Calculated properties

a thermal average over PBEsol's bands (fitted to HSE06's, with spin-orbit coupling) predicts that K2Ge2O3 (space group I213) (carriers: both) has a HSE06 conductivity effective mass of electrons of 1.225 m_0. r2SCAN gives Ti3In (space group I4/mmm) a net transport spin polarization along the majority-spin direction of 0.00 %, a lowest plasma frequency ωp along any direction of 1.48 eV, a largest plasma energy ħω_p along any direction of 2.48 eV, a ρ × λ of 26.6 10⁻¹⁶ Ω m², a resistivity × electron MFP, best axis of 22.3 10⁻¹⁶ Ω m² and a worst-axis ρλ product of 43.0 10⁻¹⁶ Ω m².